Simulation summary

NiAlF₇ in P2₁ was studied in r²SCAN+rVV10, where its energy of formation equals -2.60 eV/atom.

Within r2SCAN, Li₂Sc₂Hf₅N₈ in P3̄m1 is found to have a net moment of 0.00 μB/atom.

Sr₄Al₂Ge₂S₃ in P3̄m1 was studied in HSE06, where its calculated least direct gap equals 0.62 eV and its calculated band gap with spin-orbit coupling equals 0.37 eV.

Within r2SCAN, BeHfN₂ in P3m1 is found to have a density of 8.61 g/cm³, an energy above competing phases of 154 meV/atom and a cohesive energy of 6.38 eV/atom.

perovskite YVO₃ in Pnma was studied in HSE06, where its energy of formation equals -3.28 eV/atom.

Rb₄La₄Ta₇ReO₂₈ in Cm was studied in r²SCANh, where its calculated band gap equals 1.24 eV.

Mg₂Sn₃O₈ in P4₃32 was studied in r2SCAN, where its shear modulus equals 53 GPa and its Young's modulus equals 136 GPa.

Tc₄CoIr₃ in Amm2 was studied in r2SCAN, where its density equals 15.58 g/cm³, its cohesive energy equals 6.61 eV/atom and its states at Fermi level equals 0.621 per eV per atom.